Simulation summary

| formula | symmetry | functional | result |
|---|---|---|---|
| Nb2FeMn | Fm-3m | HSEsol | magnetic moment 0.68 μB per atom |
| AgInTe₂ | #5 | SevenNet-0 (machine-learned potential) | highest zone-centre vibration of the computed cell 152.9 cm⁻¹ |